Computed values

r²SCAN+rVV10 run on tetragonal GaInCuAgSe4 (I-4, #82) finished: density ρ = 5.72 g cm⁻³, energy relative to competing phases = 5 meV per atom, cohesive energy = 3.49 eV/atom